According to r2SCAN+rVV10, Ru/W(100) (single adatom) (remark: the slab's magnetism may be an artefact) has a nearest W neighbor distance at the minimum-energy binding site of 2.50 angstrom, an adatom height at the lowest-energy site, relative to the outermost atom of the clean surface of 1.29 angstrom, a Bader charge in the most favourable adsorption site of -0.86 e and an abs(ms) of the adatom from Hirshfeld partitioning, lowest-energy adsorption site of 0.02 μ_B.